Simulation summary

According to PW91, InGaY2N4 (P-42m) has a mean electron mass of 0.21 m_e.
At the AM05 level, YAl4BN6 (P3m1) (remark: doubtful) shows a mean electron mass of 1.56 m_e.
At the PBE+D3(BJ) level, SnF4 (I4/mmm) (at 2 GPa) shows a mean electron mass of 0.58 m_e.
At the LAK level, K2GeBr6 (Fm-3m) shows a mean electron mass of 0.34 m_e.
According to PBE, cubic perovskite strontium stannate (uniaxial strain ε = -1% along [111]) has a mean electron mass of 0.18 m_e.
According to LDA, MgGe2ZrO5 (P3m1) has a mean electron mass of 0.70 m_e.
According to PBEsol, GeSiO4 (P21) (at 8 gigapascals) has a mean electron mass of 0.49 m_e.
At the LDA level, GaAl2As3 (Imm2) (-3.6% strain along the [100] axis, no transverse cell relaxation) (remark: doubtful) shows a mean electron mass of 0.31 m_e.
According to LDA, In2GaAl3P6 (Cm) (remark: doubtful) has a mean electron mass of 0.20 m_e.
According to PBEsol, In2AlP2Sb (Imm2) (uniaxial strain ε = +2% along [001]) (remark: doubtful: the gap is so narrow that the bands may be inverted) has a mean electron mass of 0.05 m_e.
According to LDA, YSc2AlN4 (Cccm) (remark: doubtful) has a mean electron mass of 0.22 m_e.
According to PBEsol, Ge6SeTe5 (Cm) (-2% biaxial strain parallel to (001)) (remark: doubtful: the gap is so narrow that the bands may be inverted) has a mean electron mass of 0.16 m_e.
At the r²SCAN level, Pb4SSeTe2 (Pm) shows a mean electron mass of 0.44 m_e.
According to PBE, In4Ga2P5As (Pm) has a mean electron mass of 0.04 m_e.
At the PBE+D3(BJ) level, Cd5Zn3Te8 (Cm) shows a mean electron mass of 0.06 m_e.
According to PBEsol, Mg2SnTiO6 (P4/mmm) has a mean electron mass of 0.29 m_e.
At the r²SCAN level, Ag2Ta4O11 (R-3c) shows a mean electron mass of 0.51 m_e.
At the PBE level, Ge2SnN4 (P21/m) shows a mean electron mass of 0.17 m_e.
At the WC level, cesium bismuthide (Fm-3m) (remark: doubtful: the gap is so narrow that the bands may be inverted) shows a mean electron mass of 0.11 m_e.
According to LDA, BiSbSTe2 (R3m) (remark: doubtful: the gap is so narrow that the bands may be inverted) has a mean electron mass of 0.13 m_e.
At the LAK level, Al2ZrO5 (Cmcm) (+1% biaxial strain parallel to (001)) shows a mean electron mass of 1.43 m_e.
At the PBE level, CuAlSn2P4 (I-4) (remark: doubtful) shows a mean electron mass of 0.09 m_e.
At the PBE level, AsGa3N4 (P3m1) (remark: doubtful: the gap is so narrow that the bands may be inverted) shows a mean electron mass of 0.72 m_e.
According to WC, Ge2N2O (Cc) (+1% strain along the [010] axis, no transverse cell relaxation) has a mean electron mass of 0.33 m_e.
At the PBE level, GeSi2N4 (Cc) (-3% biaxial strain in the (001) plane) shows a mean electron mass of 0.61 m_e.
According to r²SCAN, Ga2Al2SnO8 (C2/m) (+2% biaxial strain in the (100) plane, other dimensions held) has a mean electron mass of 0.32 m_e.
According to r²SCAN, indium(III) oxide (P3121) (+0.5% biaxial strain parallel to (11-20)) has a mean electron mass of 0.14 m_e. In the lab, unstrained In2O3 (cubic, Ia-3) shows an electron mass of 0.3 m_e.
According to mBJ, MgLaScO4 (I4mm) has a mean electron mass of 1.05 m_e.
At the PBEsol level, BaAl2HfO6 (P4/mmm) (at 20 gigapascals) shows a mean electron mass of 0.49 m_e.
According to PBEsol+D3, sulfur (P3221) has a mean electron mass of 0.46 m_e.
According to LDA, MgZnO2 (P3m1) (+3% biaxial strain parallel to (0001)) has a mean electron mass of 0.24 m_e.
According to PBE, Ge4SSeTe2 (Pm) (+3.38% shear deformation between [100] and [010]) (remark: doubtful: the gap is so narrow that the bands may be inverted) has a mean electron mass of 0.31 m_e.